Calculated properties

At the PBEsol on HSE06 geometries level, an Al-site vacancy paired with a S atom occupying a N lattice site in Al1 N1 (charge +1, spin 3/2, about Cs symmetry, nucleus: Al with 4 N at 1.88 to 1.89 Å, 1.88 Å from the atom with the most spin, mean of 2 alike, the higher in isotropic coupling's size of 2 such) (remark: the ground state is unsure; the isotropic part lacks core polarization) shows an isotropic ²⁷Al hyperfine coupling a of -8.45 MHz and an axial ²⁷Al hyperfine coupling b (A∥ = a + 2b) of 0.30 MHz.

At the PBEsol on HSE06 geometries level, a Zn atom occupying an Al lattice site paired with a Ca atom occupying an Al lattice site in α-Al2O3 in R-3c (charge -1, spin 1/2, about C1 symmetry, nucleus: Al with 6 O at 1.85 to 1.96 Å, 1.91 Å from the atom with the most spin) (remark: the isotropic part lacks core polarization) shows an isotropic ²⁷Al hyperfine coupling a of -9.14 MHz and an axial ²⁷Al hyperfine coupling b (A∥ = a + 2b) of 1.61 MHz.